C [Fd-3m, no. 227], tellurium at a substitutional site, q = +1, spin S = 1/2 / r²SCAN / nearest-neighbor Te–C distance: 1.90 Å / Te–C stretching force constant for the nearest C atom: 28.9 eV/Å² / tellurium–carbon separation for the 2nd to 3rd closest neighbouring carbon atoms: 1.90 Å / Te–C stretching force constant for the 2nd to 3rd nearest C atoms: 24.9 eV/Å² / interatomic distance r(Te–C) to the 4th closest C atom: 1.93 Å / bond-stretching force constant k between Te and its 4th closest C atom: 26.4 eV/Å²
silicon dangling bond backed by two Si and one Ge near the interface of HfO2/SiO2 on Si0.5Ge0.5(001) biaxially strained to Si, 0.6 Å into the Si0.5Ge0.5 from interface 4, the lower (001) face of Si0.5Ge0.5 against SiO2, total charge +1, reaction: Si-H + H in a bond of the channel → bare Si + H2 / r2SCAN + transition-state theory with a kT/h prefactor (remark: one path at one site in one model; a lower spin state wasn't relaxed; the same calculation in HSE06 missed its lab check) / log₁₀ of the forward reaction rate (s⁻¹) including zero-point energy at 125 °C: 4.8 / log₁₀ of the forward reaction rate (s⁻¹) including zero-point energy at 400 °C: 8.3 / log10(k_rev/s⁻¹) with zero-point energy correction at 125 °C: 6.7 / log10(k_rev/s⁻¹) with zero-point energy correction at 400 °C: 9.5